Computed values

Q: What does HSEsol give for Rh₂FeSn (I4/mmm)?
A: The spin moment of Rh is 0.43 μB and the spin moment of Fe is 3.59 μB.

Task: estimate the LDA result for Heusler Rh₂MnSn.
Answer: spin moment of Rh 0.00 μB and spin moment of Mn 3.48 μB